Simulation summary

O dangling bond (backed by one Si) with added H near the interface of SiO2 on Si(111), 4.2 angstroms inside the SiO<sub>2</sub> (amorphous) from interface 1; r2SCAN (remark: one site in one model; the defect moves or rebonds away from this site; a lower structure may be missing; the same calculation in HSE06 missed its lab check); binding energy (positive if bound) relative to interstitial H 5.3 Å into the amorphous SiO2 (Fermi level at the VBM of Si): 1.56 eV; binding energy (positive if bound) relative to interstitial H 5.3 Å into the amorphous SiO2 (Fermi level at mid-gap of Si): 2.32 eV; binding energy (positive if bound) relative to interstitial H 5.3 Å into the amorphous SiO2 (Fermi level at the CBM of Si): 3.05 eV